Within HSE12, Rb3RhF6 [R-3] is found to have a calculated electronic band gap of 5.50 eV.
Within r²SCAN, orthorhombic Ca2MgPAs [Cmc2_1] (+1.6% (010) biaxial strain) is found to have a calculated electronic band gap of 1.64 eV.
rhombohedral KAcSeTe [R3m] was studied in HSE03, where its calculated electronic band gap equals 2.55 eV.
Within GGA-PBEsol, hexagonal hafnium nickel carbide HfNiC [P-62m] is found to have a calculated electronic band gap of 0.00 eV.
rhombohedral Nb-Ru-Mo compound Nb2RuMo4 [R3m] was studied in HSE, where its calculated electronic band gap equals 0.00 eV.
SrCa2Te3 [Immm] was studied in evGW0@r²SCAN, where its calculated electronic band gap equals 3.11 eV.
Within GGA-PBEsol, LaY2LuO6 [P3m1] is found to have a calculated electronic band gap of 3.90 eV.
LiSc2NbO6 [R3] (+4.5% biaxial strain in the (0001) plane) was studied in HSE, where its calculated electronic band gap equals 5.22 eV.